DFT results

Q: What does r2SCAN give for a Zn atom (bonded to 4 O; 3.67 Å from the defect) at an O vacancy holding one H (charge -1; as H on metal; the missing O was bonded to 1 In, 1 Ga and 2 Zn; nearest metals Zn at 1.9 Å, Ga at 1.9 Å, In at 2.3 Å, Zn at 2.4 Å and Ga at 3.5 Å) in InGaZnO4 in a low-density amorphous state at 5.53 g/cm³ (remark: such values missed their lab check; a learned potential made the glass; it may ionize in a larger cell; metals trap two of the electrons, and in HSE06 such forms are almost never as stable as charge +1)?
A: The C_Q(⁶⁷Zn) is 19.5 MHz and the η_Q is 0.14.